Computed values

| Compound | Symmetry | Functional | Volume [Å³ per atom] |
|---|---|---|---|
| WSeO$_6$ | P4/mmm | PET-OMAD-S (machine-learned potential) | 12.9 |